amorphous HfO2/amorphous InGaZnO4 heterostructure, O atom (bonded to 3 Hf at 2.05 to 2.19 Å; 5.4 Å from the defect's centre; 4.1 Å into the amorphous HfO2 from the interface) at an O vacancy with added 2 F (charge 0; 0.8 Å into the amorphous HfO2 from the interface) in a stack by PBEsol ΔSCF on HSE06 geometries (remark: atoms' shifts narrowly missed their lab check; one small model of the interface; includes a wider rearrangement of the stack; atoms move off their sites) -> change in the same atom's O 1s binding energy on introducing the defect -0.16 eV, contribution of initial-state effects to the oxygen 1s XPS shift compared with the same atom without the defect -0.25 eV, screening part of the defect-induced O 1s core-level shift (same atom, with vs. without the defect) 0.09 eV
Ta-Ru compound TaRu [P4/mmm], crystal structure from r2SCAN by r2SCAN + spin-orbit coupling (remark: the lattice has imaginary phonons at 295 K in one or more functionals) -> Sharvin conductance per unit area through the (001) plane 1.31 ×10¹⁵ S/m², Sharvin conductance per unit area through the (100) plane 1.05 ×10¹⁵ S/m², Sharvin conductance per unit area through the (110) plane 1.07 ×10¹⁵ S/m², Sharvin conductance per unit area through the (101) plane 1.25 ×10¹⁵ S/m², Sharvin conductance per unit area through the (111) plane 1.23 ×10¹⁵ S/m²
amorphous TiO2 with 4.1 OH per 100 Å² of surface, HfCl4 adsorbed on a full inhibitor layer of aniline (bound by aniline + OH* → C6H6N* + H2O; 2.7 per nm²), at a gas pressure of 10 Pa, in a 1.46 nm² simulation cell by transition-state theory on optB88-vdW//r2SCAN+rVV10 (remark: not checked against measurements; one patch of a glass that a learned potential made; with estimated vibrations) -> common logarithm of the fraction of sites occupied by the intact molecule at equilibrium at 250 °C, disregarding reactions 0.0
gaseous NbFCl2⁻, quartet, anion of: dichlorofluoroniobium by r2SCAN-D4//ωB97X-D3(BJ) (remark: the doublet is spin-contaminated, so the true gap may differ much) -> ΔE_elec (doublet − quartet) 0.32 eV
wurtzite AlN [P63mc], As on Al's site, charge -2, As relaxed off the site, no free-carrier scattering, 1e20 defects/cm³, averaged over directions by r2SCAN + T-matrix and Boltzmann transport (remark: this method missed its lab check on dopants that give free carriers; the defect's scattering is probably a little low) -> phonon thermal conductivity at 300 K with defect-induced force-constant changes but no mass difference 112 W m-1 K-1
CH3CH(CH2)CH3 detachment step on Al–Sc-terminated Al3Sc(111) (Al(CH3CH(CH2)CH3)2(acac)* → Al(CH3CH(CH2)CH3)(acac)* + CH3CH(CH2)CH3*), acac: acetylacetonate by RPBE//rev-vdW-DF2 (remark: the reactant is unbound in this method, so this means little) -> activation barrier relative to the adsorbed reactant 1.27 eV
thermal ALD of TiAl on Al-terminated γ-TiAl(110) from Ti(N(CH3)2)2Cl2, then Al(CH3)2Cl, then H2, doses: 10 Pa for 2 s then 100 Pa for 10 s then 100 Pa for 10 s, with 5 s purges by a mean-field microkinetic model on rev-vdW-DF2 (worse than guessing on published processes) (remark: this model missed its lab check; growth from the precursor alone may be false; the model has no sink for the precursor's carbon, so any that stays limits growth; saturation is unsure, as dense layers rebuild the surface; no growth of TiAl, with solid C favoured; that may be false, as this functional puts deposition too far uphill; not yet steady) -> net Al growth per cycle at 300 °C 0.00 atoms/nm², net Ti growth per cycle at 300 °C 0.00 atoms/nm², net Al growth per cycle at 400 °C 0.00 atoms/nm², net Ti growth per cycle at 400 °C 0.00 atoms/nm²
InGaZnO4 in the amorphous phase, In atom (bonded to 6 O; 3.98 Å from the defect) at an O vacancy holding one H (charge -1; as H on metal; the missing O was bonded to 2 Ga and 1 Zn; nearest metals Ga at 1.9 Å, Zn at 2.1 Å, Ga at 2.7 Å, Ga at 3.1 Å and Zn at 3.4 Å) by DFT-r2SCAN (remark: such values missed their lab check, which had only other elements; a learned potential made the glass; it may ionize in a larger cell; metals trap two of the electrons, and in HSE06 such forms are almost never as stable as charge +1) -> nuclear quadrupole interaction constant C_Q(¹¹⁵In) 155 MHz, quadrupolar asymmetry parameter ηQ 0.52
the gas-phase reaction MoEt6 → MoHEt5 + C2H4 by ωB97M(2)//PBE0-D3(BJ) (remark: not checked against measurements) -> ΔH(298 K) of reaction 59.0 kJ mol⁻¹
gaseous Te(SiMe3)Cl, name: chloro(trimethylsilyl)tellurium by ωB97M-V//ωB97X-D3(BJ) -> Te 5p AO contribution to the ionized MO (vertical ionization) 84 %, Cl 3p AO contribution to the ionized MO (vertical ionization) 11 %, rms radius of the hole orbital for vertical ionization 1.8 angstrom
Sr-Hg-Pb compound SrHgPb [P6_3mc], crystal structure from r2SCAN by r2SCAN + Boltzmann transport with a constant mean free path (remark: this method missed its lab check) -> initial slope dρ_H/dB of the ordinary Hall resistivity for B ∥ a at 295 K (negative if electron-like) -80.7 ×10⁻¹⁰ m³/C, ordinary part of the weak-field Hall coefficient at 295 K for H//c (RH < 0 if electron-like) -67.5 ×10⁻¹⁰ m³/C, orientationally averaged weak-field ordinary Hall coefficient at 295 K -76.3 ×10⁻¹⁰ m³/C
a shorted capacitor of tetragonal (P4mm) BaTiO3 (001) between Pt(001) electrodes, 17 cation planes thick, ending in TiO2, at -1% biaxial strain, fcc Pt strained to fit the film, abrupt single-domain model by RPBE on r2SCAN+rVV10 geometries (remark: the same calculation in HSE06 missed its lab check; sensitive to the k-mesh; carriers spilled into the film in r2SCAN+rVV10, so barriers and fields reflect a pinned band edge, not the interface) -> electron barrier height for polarization directed away from the interface 0.38 eV, φBn at the interface where P points from the film into the electrode -0.31 eV, hole SBH at the interface on the tail side of the polarization vector 1.54 eV, Schottky barrier for holes ΦBp (P toward the contact) 2.22 eV
free-standing HfO2 slab (parent phase: polar orthorhombic Pca21, orientation: (011), cation layers: 6), polar along c, both faces bare by r2SCAN+rVV10 (remark: not checked against measurements; includes the effect of the field from its faces' net charge; it may have no barrier to the lower form; only metastable) -> half the slab's total excess 2D stress along the 5.22 Å lattice vector (tensile positive) -1.73 N/m, excess in-plane normal force per unit width per face perpendicular to the 5.22 Å cell edge (positive in tension) 4.02 N/m, excess shear stress per face along the 5.22 Å cell edge (absolute value) 1.64 N/m
the reaction NHN* → NH* + N* on W(110) by harmonic transition-state theory on RPBE//rev-vdW-DF2 -> log10 of the forward rate constant in s⁻¹ at 200 °C 11.7, log10 of the forward rate constant in s⁻¹ at 300 °C 12.0, log10 of the forward rate constant in s⁻¹ at 400 °C 12.2, log₁₀(k_−1/s⁻¹), reverse step, per site with θ = 1 for each reacting adsorbate, T = 300 °C -8.5
gas-phase dissociative electron attachment e⁻ + Cu(acac)2 → Cu(acac) + acac⁻, acac: acetylacetonato by ωB97M-V//ωB97X-D3(BJ) (remark: not checked against measurements) -> reaction threshold energy from thermochemistry at 0 K 0.31 eV
sphalerite-type Al0.67Sc0.33N with La occupying 8.33% of the cation sublattice, zero stress, one Al28Sc16La4N48 special quasirandom structure (SQS) by HSE06 on r2SCAN+rVV10 geometries (remark: not checked against measurements) -> energy relative to the wurtzite phase 124.1 meV per formula unit
alpha-diarsenic tritelluride [C2/m], Ru interstitial by r2SCAN+rVV10 with HSE06 band edges (remark: a lower state may be missing; this method missed its lab check on levels) -> ZPL (e⁻ capture at q = +1) 0.51 eV
gas-phase dissociative electron attachment e⁻ + SnMe(OMe) → Sn(OMe) + CH3⁻ by r2SCAN-D4//ωB97X-D3(BJ) (remark: not checked against measurements) -> reaction threshold energy from thermochemistry at 0 K 2.42 eV
otherwise H-passivated (110) surface of Si, band of the Si-H stretch of SiH bonded to three Si (one mode per cell) at the reacting site before the step SiH2Cl2(g) → SiHCl2* + H* (at two bonded surface atoms (bare Ge and bare Ge)), 1.3 nm² per periodic cell by r2SCAN+rVV10 -> mean internuclear distance r of the bonds taking part in the stretch 1.496 angstrom, Cartesian interatomic force constant along the bond 15.7 eV/Å²
additional C atom in a-TaN, averaged over structural models, ZPE neglected by RPBE on rescaled r2SCAN geometries (remark: not checked against measurements; a most stable site has a host atom moved to another place, and a lower one may have been missed; a learned potential made the glass) -> solution energy at the most stable site (per atom, from diamond) -0.44 eV
clean Cu(111), reaction [C5H7O2]* + Hf(NMe2)4 → NMe2* + [C5H7O2]Hf(NMe2)3* (Hf(NMe2)4 = tetrakis(dimethylamido)hafnium) at a full inhibitor layer of acetylacetone (enol) (bound by Hacac → C5H7O2* + ½ H2; 2.7 per nm²), at a gas pressure of 10 Pa, in a 1.48 nm² simulation cell by transition-state theory on r2SCAN+rVV10 (remark: not checked against measurements; a product has no bond to the surface, and might desorb; an unconfirmed saddle; with estimated vibrations) -> log10 of the backward rate constant (s⁻¹) at 250 °C 1.1
NiSi [Pnma], Ag migration by the vacancy mechanism, on Ni's site, paired with a vacancy of Ni, axes b < a < c by DFT-r2SCAN -> silver Bader net charge in the minimum-energy state -0.40 e, magnetic moment of Ag in the lowest-energy state 0.0 μB, ΔV_rel (ground state) 4.2 Å^3, shortest Ag–Si interatomic distance in the most stable configuration 2.42 angstrom, shortest Ag–Ni interatomic distance in the most stable configuration 2.64 angstrom
gas-phase dissociative electron attachment e⁻ + AlH2Ph → AlHPh + H⁻ by PBE0-D3(BJ)//ωB97X-D3(BJ) (remark: not checked against measurements) -> reaction threshold energy from thermochemistry at 0 K 2.83 eV
Zn and Ti co-doped wurtzite GaN (8.33% and 8.33% of cation sites, respectively), zero stress, one Ga40Zn4Ti4N48 special quasirandom structure (SQS) by DFT-HSE06 (remark: not checked against measurements) -> stiffened longitudinal acoustic velocity along c 7.83 km/s